Calculated properties

- Cs₅Au₄I (space group P4/mmm): r2SCAN formation energy from the elements -0.64 eV/atom
- Y3Ni2Ge4 (space group C2/m): r2SCAN hyperbolic bandwidth 0.00 eV, interband ε2 averaged over 800–2500 nm 31
- MnH₂Br₄ (space group P1̄): r²SCAN+U+rVV10 shifted to the HSE06 gap RI at 589 nm (20° from the c axis) 1.80, refractive index at 589 nm for light polarized at 29° to a 1.83, refractive index n at 39° from [010] (λ = 589 nm) 2.09
- La₃YSn₂ (space group Ibam): r2SCAN C11 77.5 GPa, C12 36.9 GPa, C13 21.2 GPa, C22 98.1 GPa, C23 33.0 GPa, C33 80.5 GPa
- TiTaNiPd (space group P4mm): r2SCAN main component Vzz of the EFG tensor at Ti 0.94 ×10²¹ V/m², EFG asymmetry (Ti) 0.00, abs(CQ) for Ti 5.60 MHz, Ti NQR frequency ν_NQR (highest line) 1.20 MHz, main component Vzz of the EFG tensor at Ta 11.7 ×10²¹ V/m², EFG asymmetry (Ta) 0.00
- Mg₂NiO₃ (space group C2/m): HSE06 largest sphere-integrated Ni moment magnitude 1.71 μ_B
- ordered Hf₀.₅Zr₀.₅ (space group Pmma): r2SCAN DOS at the Fermi level 0.66 per eV per atom
- Te (space group R-3m): r²SCAN+rVV10 hyperbolic bandwidth 0.03 eV, interband ε2 averaged over 800–2500 nm 14
- CoU2O6 (space group P321): HSE06 calculated band gap 3.59 eV
- BaAl₃ (space group P6₃/mmc): r2SCAN CIELAB lightness L* 79, redness (a*) 0.00, CIE b* -1, CIELAB chroma C* 1
- TiPd (space group P4/mmm): r2SCAN DOS at the Fermi level 0.82 per eV per atom
- VTe₄ (space group P4/mcc): r²SCAN+rVV10 hole effective mass in the ab plane 0.31 m₀, hole effective mass along the c axis 14 m₀
- Bi₂FeGaO₆ (space group P2₁/c): r²SCAN+U average spin moment per Fe atom including induced moments 5 μ_B
- La₂PtGa (space group P2₁/m): r2SCAN bulk modulus B 65 GPa
- AgCoSe₂ (space group P2₁/m): r2SCAN Co–Se nearest-neighbor distance 2.37 Å, Ag–Se nearest-neighbor distance 2.51 Å
- Fe5NiRh2 (space group I4/mmm): r2SCAN number of electrons in occupied 3d states per Fe atom 6.6, DOS-weighted average of E − EF over occupied Fe 3d states -3.35 eV, number of electrons in occupied 3d states per Ni atom 8.8, DOS-weighted average of E − EF over occupied Ni 3d states -2.91 eV, number of electrons in occupied 4d states per Rh atom 8.4, DOS-weighted average of E − EF over occupied Rh 4d states -3.29 eV